DFT results

We ran r2SCAN meta-GGA on B1 Ni3 (R-3c) and found that its lowest optical phonon at the zone centre (negative if imaginary) is 92.05 cm⁻¹. We ran r2SCAN meta-GGA on orthorhombic MgSiN2 (under uniaxial strain of +1.2% in the [100] direction) and found that its lowest optical phonon at the zone centre (negative if imaginary) is 222.3 cm⁻¹, its mean electronic relative permittivity is 4.078 and its long-wavelength refractive index (mean over directions) is 2.019. When Mg1 O2 Zn1 (P6_3mc) (at 6 gigapascals) is calculated with DFT (PBEsol), the lowest optical phonon at the zone centre (negative if imaginary) is 72.83 cm⁻¹, the mean lattice thermal conductivity at 300 K is 36.59 W/(m K), the lattice thermal conductivity across the c axis at 300 K is 42.51 W/(m K), the lattice thermal conductivity along the c axis at 300 K is 24.77 W/(m K) and the mean lattice thermal conductivity at 300 K with a single isotope of each element is 40.12 W/(m K). We ran r2SCAN meta-GGA on Al3 As2 P1 (Imm2) (-1.5% isotropic strain within the (001) plane) and found that its lowest optical phonon at the zone centre (negative if imaginary) is 101.6 cm⁻¹, its mean lattice thermal conductivity at 300 K is 58.00 W/(m K) and its mean lattice thermal conductivity at 300 K with a single isotope of each element is 58.00 W/(m K). When Rb4ZnP2 (R-3m) is calculated with HISS, the lowest optical phonon at the zone centre (negative if imaginary) is 39.65 cm⁻¹. We ran r2SCAN meta-GGA on C3 Ga4 (R-3m) and found that its lowest optical phonon at the zone centre (negative if imaginary) is 99.95 cm⁻¹. We ran vdW-DF2 on KLi2As (R-3m) and found that its lowest optical phonon at the zone centre (negative if imaginary) is 58.01 cm⁻¹. When Ca1 Sb1 Sn2 (P4/mmm) (-3% isotropic strain within the (001) plane) is calculated with DFT (PBEsol), the lowest optical phonon at the zone centre (negative if imaginary) is 61.41 cm⁻¹. When Al2 B1 N2 P1 (Imm2) is calculated with DFT (PBEsol), the lowest optical phonon at the zone centre (negative if imaginary) is 243.5 cm⁻¹. We ran HSE06 hybrid DFT on Rh5 Ta3 (Cmmm) (+1.6% (001) biaxial strain, out-of-plane dimension fixed) and found that its lowest optical phonon at the zone centre (negative if imaginary) is 95.61 cm⁻¹. We ran DFT (PBEsol) on Sb1 Si1 Ta1 (P4/nmm) and found that its lowest optical phonon at the zone centre (negative if imaginary) is 88.37 cm⁻¹, its resistivity from phonons at 300 K (in the basal plane) is 25.59 μΩ cm, its resistivity from phonons at 300 K (along c) is 33.66 μΩ cm, its electron-phonon coupling constant λ is 0.152 and its electrons' mean free path at 300 K is 14.01 nm. We ran PET-OMAD-S (machine-learned potential) on Mo3 Nb2 (R-3m) (at 2 gigapascals) and found that its lowest optical phonon at the zone centre (negative if imaginary) is 190.7 cm⁻¹.